At the r²SCAN+rVV10 level, Co1 Ge1 Sn2 Sr1 (#107) shows a near-Fermi-level density of states (DOS, window half-width ≈ 0.2 eV) of 0.448 states/eV per atom.
According to hybrid DFT (HSE06), Mg1 Ru4 Ti3 (#166) (+2% biaxial strain in the (0001) plane, other dimensions held) has a near-Fermi-level density of states (DOS, window half-width ≈ 0.2 eV) of 0.432 states/eV per atom, an elastic strain energy of 16.06 meV per atom and a mean in-plane stress σ∥ (positive = tensile) of 8.739 GPa.
According to r²SCAN-L, Al3 Cu2 Pd1 (#123) (+1.6% biaxial strain in the (001) plane) has a near-Fermi-level density of states (DOS, window half-width ≈ 0.2 eV) of 0.263 states/eV per atom, an elastic strain energy of 2.433 meV per atom and a mean in-plane stress σ∥ (positive = tensile) of 2.293 GPa.
At the MS-PBEl level, Ge1 Mn8 (#139) shows a near-Fermi-level density of states (DOS, window half-width ≈ 0.2 eV) of 1.033 states/eV per atom.
According to DFT-PBEsol, C5 Nb1 Si3 W1 (#156) has a near-Fermi-level density of states (DOS, window half-width ≈ 0.2 eV) of 0.316 states/eV per atom.
At the r²SCAN-L level, Hf5 Ta4 Ti1 (#123) shows a near-Fermi-level density of states (DOS, window half-width ≈ 0.2 eV) of 1.737 states/eV per atom.
According to vdW-DF-C09, Cl1 P1 Ta1 (#8) (-1% biaxial strain in the (001) plane) has a near-Fermi-level density of states (DOS, window half-width ≈ 0.2 eV) of 0.393 states/eV per atom, an elastic strain energy of 1.802 meV per atom and a mean in-plane stress σ∥ (positive = tensile) of -1.428 GPa.
At the DFT (LDA) level, Hf2 Pt1 W1 (#123) shows a near-Fermi-level density of states (DOS, window half-width ≈ 0.2 eV) of 0.658 states/eV per atom and an average vF of 4.584 10⁵ m/s.
At the DFT-PBEsol level, Co2 Fe4 Ni3 Pt1 (#38) (at 3 GPa) shows a near-Fermi-level density of states (DOS, window half-width ≈ 0.2 eV) of 0.805 states/eV per atom, a spin polarisation of the electronic states near the Fermi level of -36.34 % and a largest atomic spin magnetic moment of 2.684 μB.
At the hybrid DFT (HSE06) level, Ag1 Cu7 (#225) shows a near-Fermi-level density of states (DOS, window half-width ≈ 0.2 eV) of 0.232 states/eV per atom.
At the r²SCAN+D3(BJ) level, S4 Te2 Ti3 (#12) (on the lattice of Hf3S4Te2) (remark: doubtful: the average over energy may be far from the value at the Fermi level itself, and can even change the other way) shows a near-Fermi-level density of states (DOS, window half-width ≈ 0.2 eV) of 0.355 states/eV per atom.
At the DFT-PBEsol level, In2 Pd3 Sn3 (#166) (at 5 GPa) shows a near-Fermi-level density of states (DOS, window half-width ≈ 0.2 eV) of 0.362 states/eV per atom.
At the DFT (r2SCAN) level, Mn1 Ni6 Zn1 (#123) shows a near-Fermi-level density of states (DOS, window half-width ≈ 0.2 eV) of 0.659 states/eV per atom, a spin polarisation of the electronic states near the Fermi level of -49.23 % and a largest atomic spin magnetic moment of 3.558 μB.
According to DFT-PBEsol, Ag1 Sn1 (#65) (remark: doubtful) has a near-Fermi-level density of states (DOS, window half-width ≈ 0.2 eV) of 0.419 states/eV per atom.
At the hybrid DFT (HSE06) level, Y2Pd4In3 (P-3m1) shows a near-Fermi-level density of states (DOS, window half-width ≈ 0.2 eV) of 0.332 states/eV per atom.
According to DFT-PBEsol, MnP-type rhodium monoarsenide (+0.8% uniaxial strain along [001]) has a near-Fermi-level density of states (DOS, window half-width ≈ 0.2 eV) of 0.475 states/eV per atom, an elastic strain energy of 0.437 meV per atom and a σ_uniaxial (tensile > 0) of 1.176 GPa.
According to DFT (r2SCAN), Ca2 In1 Pd2 Sn3 (#8) has a near-Fermi-level density of states (DOS, window half-width ≈ 0.2 eV) of 0.357 states/eV per atom.
According to OFR2, Nb1 Pt7 (#225) has a near-Fermi-level density of states (DOS, window half-width ≈ 0.2 eV) of 0.926 states/eV per atom.
According to DFT-PBEsol, O6 Sr2 Ta1 Zr1 (#148) (on the lattice of Ca2TaZrO6) has a near-Fermi-level density of states (DOS, window half-width ≈ 0.2 eV) of 0.197 states/eV per atom.
According to DFT-PBEsol, Ti2Ir2Co2CdGa (P-4m2) (on the lattice of Ti2Ir2Co2ZnGa) has a near-Fermi-level density of states (DOS, window half-width ≈ 0.2 eV) of 0.440 states/eV per atom, a spin polarisation of the electronic states near the Fermi level of 63.13 %, a VRH shear modulus G of 48.84 GPa, a VRH-averaged elastic modulus E of 138.2 GPa, a c11 of 401.1 GPa and a c12 of 140.5 GPa.
According to AM05, C5 Ti1 V4 (#166) (at 6 GPa) has a near-Fermi-level density of states (DOS, window half-width ≈ 0.2 eV) of 0.409 states/eV per atom.
At the DFT-PBEsol level, hafnium digermanide (#63) shows a near-Fermi-level density of states (DOS, window half-width ≈ 0.2 eV) of 0.277 states/eV per atom, a VRH shear modulus G of 73.55 GPa, a VRH-averaged elastic modulus E of 184.5 GPa, a ν_VRH of 0.254, an isotropic aggregate VP of 4.663 km s⁻¹ and a polycrystalline transverse sound velocity of 2.678 km s⁻¹.
According to DFT-PBEsol, Ag1 Cu2 Ru1 (#10) (+2.4% biaxial strain in the (001) plane) has a near-Fermi-level density of states (DOS, window half-width ≈ 0.2 eV) of 0.525 states/eV per atom, an average vF of 4.498 10⁵ m/s, an elastic strain energy of 16.99 meV per atom and a mean in-plane stress σ∥ (positive = tensile) of 8.036 GPa.
At the hybrid DFT (HSE06) level, Au4 Hf1 (#87) (on the lattice of TiAu4) shows a near-Fermi-level density of states (DOS, window half-width ≈ 0.2 eV) of 0.151 states/eV per atom.
According to LDA (VWN), K1 O3 Ru1 (#221) has a near-Fermi-level density of states (DOS, window half-width ≈ 0.2 eV) of 0.756 states/eV per atom.
At the DFT (r2SCAN) level, Co2 Ga3 In1 Y4 (#8) (+3% uniaxial strain along [010], other dimensions held) shows a near-Fermi-level density of states (DOS, window half-width ≈ 0.2 eV) of 0.867 states/eV per atom.
At the WC level, cubic Laves phase uranium dialuminide (+2.4% uniaxial strain along [001]) shows a near-Fermi-level density of states (DOS, window half-width ≈ 0.2 eV) of 1.769 states/eV per atom, a spin polarisation of the electronic states near the Fermi level of 38.09 % and a largest atomic spin magnetic moment of 1.995 μB.
According to DFT-PBEsol, Ag1 Sr5 (#123) (+1% biaxial strain in the (100) plane) has a near-Fermi-level density of states (DOS, window half-width ≈ 0.2 eV) of 0.965 states/eV per atom, an elastic strain energy of 1.205 meV per atom and a mean in-plane stress σ∥ (positive = tensile) of 0.406 GPa.
At the DFT (LDA) level, Mg6BiSbN (F-43m) (+3% biaxial strain in the (001) plane, other dimensions held) shows a near-Fermi-level density of states (DOS, window half-width ≈ 0.2 eV) of 0.358 states/eV per atom.
According to DFT (r2SCAN), Au1 Cu1 In1 (#74) (remark: doubtful) has a near-Fermi-level density of states (DOS, window half-width ≈ 0.2 eV) of 0.241 states/eV per atom.
At the DFT (LDA) level, Mg1 Mo1 Zr2 (#123) shows a near-Fermi-level density of states (DOS, window half-width ≈ 0.2 eV) of 0.973 states/eV per atom and an average vF of 3.190 10⁵ m/s.
According to SCAN, Au1 Pd1 V1 (#47) (+1% uniaxial strain along [001]) has a near-Fermi-level density of states (DOS, window half-width ≈ 0.2 eV) of 0.689 states/eV per atom.